Calculated properties

ruthenium monoaluminide (RuAl) (Pm-3m), suspended (111)-oriented film, 1.12 nm in thickness,, 13 atomic layers thick, Al-terminated top and bottom, top side covered with 6.5 ordered Cl adatoms per nm²
functional: DFT (r2SCAN)
relaxed interlayer distance between layers 1 and 2 from the top: 0.676 Å
relaxed interlayer distance between layers 2 and 3 from the top: 0.972 Å
relaxed interlayer distance between layers 3 and 4 from the top: 0.820 Å

Ga2O3 with an amorphous structure, Ga atom (bonded to 5 O; to 4 O without the defect; 3.91 Å from the defect) at an O vacancy (charge 0; the missing O was bonded to 3 Ga; nearest metals Ga at 1.7 Å, Ga at 1.9 Å, Ga at 3.1 Å, Ga at 3.2 Å and Ga at 3.7 Å)
functional: HSE06 on r2SCAN geometries
remark: such values missed their lab check; a learned potential made the glass; includes a lasting rearrangement of the glass
⁷¹Ga C_Q: 13.3 MHz